When NiCuSb2 (P-3m1, No. 164) is calculated with optB88-vdW, the near-Fermi-level density of states (DOS, window half-width ≈ 0.2 eV) is 0.381 states/eV per atom and the mean magnitude of the group velocity on the Fermi surface is 7.378 10⁵ m/s. We ran HISS on CaAuB (P-6m2, No. 187) and found that its near-Fermi-level density of states (DOS, window half-width ≈ 0.2 eV) is 0.504 states/eV per atom. When Mo2TaW2N5 (P3m1, No. 156) is calculated with HSE06, the near-Fermi-level density of states (DOS, window half-width ≈ 0.2 eV) is 0.370 states/eV per atom. We ran HSE06 on MoNi3 (Pmmm, No. 47) (on the lattice of MoPt3) and found that its near-Fermi-level density of states (DOS, window half-width ≈ 0.2 eV) is 0.794 states/eV per atom and its mean magnitude of the group velocity on the Fermi surface is 3.965 10⁵ m/s. When YCuAl5 (P4/mmm) is calculated with vdW-DF3-opt2, the near-Fermi-level density of states (DOS, window half-width ≈ 0.2 eV) is 0.349 states/eV per atom. When Mg3La (Pm-3m, No. 221) is calculated with rMS-RPBEl, the near-Fermi-level density of states (DOS, window half-width ≈ 0.2 eV) is 1.183 states/eV per atom and the mean magnitude of the group velocity on the Fermi surface is 3.315 10⁵ m/s. When ZrCuPdAu (Pmmm, No. 47) is calculated with PBEsol, the near-Fermi-level density of states (DOS, window half-width ≈ 0.2 eV) is 1.116 states/eV per atom and the mean magnitude of the group velocity on the Fermi surface is 2.631 10⁵ m/s. When Ti2TaAl5 (Pmmm, No. 47) is calculated with LDA, the near-Fermi-level density of states (DOS, window half-width ≈ 0.2 eV) is 0.402 states/eV per atom. When L12 TaIr3 (at 4 GPa) is calculated with HISS, the near-Fermi-level density of states (DOS, window half-width ≈ 0.2 eV) is 0.187 states/eV per atom and the mean magnitude of the group velocity on the Fermi surface is 8.896 10⁵ m/s. We ran r2SCAN on TiLiB (Cmcm, No. 63) and found that its near-Fermi-level density of states (DOS, window half-width ≈ 0.2 eV) is 0.568 states/eV per atom. When Mo3Cu (Pm-3n, No. 223) (on the lattice of Mo3Al) is calculated with AM05 (remark: doubtful: the average over energy may be far from the value at the Fermi level itself, and can even change the other way), the near-Fermi-level density of states (DOS, window half-width ≈ 0.2 eV) is 0.817 states/eV per atom. We ran HSE06+D3(BJ) on TiPtSe3Te (P3m1) and found that its near-Fermi-level density of states (DOS, window half-width ≈ 0.2 eV) is 0.246 states/eV per atom, its polycrystalline shear modulus in the Voigt-Reuss-Hill approximation is 34.33 GPa, its Young's modulus (Voigt–Reuss–Hill average) is 85.35 GPa, its elastic modulus C11 is 137.9 GPa, its elastic modulus C12 is 42.62 GPa and its elastic modulus C13 is 29.98 GPa. When EuMn2Bi2 (P-3m1, No. 164) is calculated with vdW-DF-cx+U (remark: not the ground state), the near-Fermi-level density of states (DOS, window half-width ≈ 0.2 eV) is 1.206 states/eV per atom, the spin polarisation in the vicinity of the Fermi level is -48.66 % and the max. atomic spin moment ms is 6.787 μB. When V2PdAgS4 (P-3m1, No. 164) is calculated with HSE06, the near-Fermi-level density of states (DOS, window half-width ≈ 0.2 eV) is 0.213 states/eV per atom. We ran HSE06 on TaIr2 (Cmcm, No. 63) and found that its near-Fermi-level density of states (DOS, window half-width ≈ 0.2 eV) is 0.434 states/eV per atom. We ran AM05 on V3Mo2 (R-3m, No. 166) (-2.25% uniaxial strain along [0001]) and found that its near-Fermi-level density of states (DOS, window half-width ≈ 0.2 eV) is 0.951 states/eV per atom, its strain energy per atom is 2.762 meV per atom and its longitudinal stress in uniaxial tension (+) or compression (−) is -2.538 GPa. We ran HSE12s on TaNbGe (I4mm, No. 107) and found that its near-Fermi-level density of states (DOS, window half-width ≈ 0.2 eV) is 0.340 states/eV per atom and its mean magnitude of the group velocity on the Fermi surface is 6.247 10⁵ m/s. When Cd3Pt4Ag (I4/mmm) is calculated with PBEsol, the near-Fermi-level density of states (DOS, window half-width ≈ 0.2 eV) is 0.299 states/eV per atom, the polycrystalline shear modulus in the Voigt-Reuss-Hill approximation is 55.61 GPa, the Young's modulus (Voigt–Reuss–Hill average) is 150.8 GPa, the elastic modulus C11 is 222.6 GPa, the elastic modulus C12 is 146.8 GPa and the elastic modulus C13 is 154.1 GPa. When ZrWSe4 (P2/m, No. 10) (on the lattice of ZrTiSe4) is calculated with HSE06, the near-Fermi-level density of states (DOS, window half-width ≈ 0.2 eV) is 0.597 states/eV per atom. When CaRu2Ge2 (I4/mmm) is calculated with N12, the near-Fermi-level density of states (DOS, window half-width ≈ 0.2 eV) is 0.443 states/eV per atom. When AgNi4Sn (F-43m) (on the lattice of AgCu4Sn) is calculated with LDA, the near-Fermi-level density of states (DOS, window half-width ≈ 0.2 eV) is 1.190 states/eV per atom. We ran HISS on CrAl2 (P6/mmm, No. 191) and found that its near-Fermi-level density of states (DOS, window half-width ≈ 0.2 eV) is 0.344 states/eV per atom and its mean magnitude of the group velocity on the Fermi surface is 3.362 10⁵ m/s. When LiCo2P2 (I4/mmm) is calculated with PBEsol, the near-Fermi-level density of states (DOS, window half-width ≈ 0.2 eV) is 0.547 states/eV per atom, the polycrystalline shear modulus in the Voigt-Reuss-Hill approximation is 72.88 GPa, the Young's modulus (Voigt–Reuss–Hill average) is 188.0 GPa, the elastic modulus C11 is 252.2 GPa, the elastic modulus C12 is 89.30 GPa and the elastic modulus C13 is 95.89 GPa. When AuIn2 (Fm-3m) (+0.8% uniaxial strain along [111]) is calculated with HSE06, the near-Fermi-level density of states (DOS, window half-width ≈ 0.2 eV) is 0.306 states/eV per atom, the mean magnitude of the group velocity on the Fermi surface is 13.75 10⁵ m/s, the strain energy per atom is 0.169 meV per atom and the longitudinal stress in uniaxial tension (+) or compression (−) is 0.155 GPa. We ran HSEsol on Ca2Rh3Zn (R-3m, No. 166) and found that its near-Fermi-level density of states (DOS, window half-width ≈ 0.2 eV) is 0.361 states/eV per atom. We ran PBEsol on ZrRhPdAu (Pmmm, No. 47) and found that its near-Fermi-level density of states (DOS, window half-width ≈ 0.2 eV) is 0.186 states/eV per atom, its mean magnitude of the group velocity on the Fermi surface is 3.706 10⁵ m/s, its polycrystalline shear modulus in the Voigt-Reuss-Hill approximation is 96.73 GPa, its Young's modulus (Voigt–Reuss–Hill average) is 251.0 GPa, its ν_VRH is 0.297 and its longitudinal wave velocity of the polycrystalline aggregate is 5.087 km/s. When NiZnGa (P42/mmc) is calculated with PBEsol, the near-Fermi-level density of states (DOS, window half-width ≈ 0.2 eV) is 0.387 states/eV per atom, the polycrystalline shear modulus in the Voigt-Reuss-Hill approximation is 56.87 GPa, the Young's modulus (Voigt–Reuss–Hill average) is 147.4 GPa, the elastic modulus C11 is 224.3 GPa, the elastic modulus C12 is 29.04 GPa and the elastic modulus C13 is 84.25 GPa. When WTiMoS6 (P3m1) is calculated with LDA, the near-Fermi-level density of states (DOS, window half-width ≈ 0.2 eV) is 0.186 states/eV per atom. We ran LDA on Ag3InCu2Sn2 (Amm2, No. 38) (on the lattice of Ag3AuCu2Sn2) and found that its near-Fermi-level density of states (DOS, window half-width ≈ 0.2 eV) is 0.246 states/eV per atom. When Hf2ZrAlC4 (Pmmm) is calculated with HSE06, the near-Fermi-level density of states (DOS, window half-width ≈ 0.2 eV) is 0.318 states/eV per atom. When HfNbSi (Ima2) (on the lattice of HfWSi) is calculated with r2SCAN, the near-Fermi-level density of states (DOS, window half-width ≈ 0.2 eV) is 0.522 states/eV per atom, the directionally averaged bare plasma frequency is 4.054 eV and the orientation-averaged ρλ product is 13.67 10⁻¹⁶ Ω m². We ran r2SCAN on Au2HgGeTe4 (I-42m, No. 121) (+1% uniaxial strain along [100]) and found that its near-Fermi-level density of states (DOS, window half-width ≈ 0.2 eV) is 0.107 states/eV per atom, its strain energy per atom is 0.267 meV per atom and its longitudinal stress in uniaxial tension (+) or compression (−) is 0.267 GPa.